Calculated properties

At the DFT (PBE) level, an Al-for-Sn substitution in GaSn [I4̄m2] (1/16 substitution) shows a lattice constant a of 5.517 Å, a lattice constant c of 3.118 Å, a mean distance from the doped site to its 6 nearest neighbours of 2.805 Å and a change in volume per atom of -1.046 %.